DFT results

DFT-r2SCAN predicts that In substituting for Hg (next to 4 Te) in Cd3Hg2Se2Te3 (space group Cm) (1 in 6) has a calculated energy gap between occupied and unoccupied states of 0.000 eV.
TPSS gives Nb substituting for Hf in HfAu2 (space group I4/mmm) (1 in 9) an electronic density of states near the Fermi level (within about 0.4 eV) of 0.477 states/eV per atom.
DFT-PBEsol gives Ge3Si (space group No. 186) an E_form of 0.0 eV per atom.
DFT-r2SCAN gives chromium diantimonide (space group No. 58) (remark: not the ground state) an electronic density of states near the Fermi level (within about 0.2 eV) of 0.290 states/eV per atom, a spin polarization near the Fermi level of -33.49 % and a maximum local spin moment of 3.156 μB. When it is measured, the ordered moment is 1.94 μB (marcasite/loellingite type, for Cr, 4 K, neutron diffraction).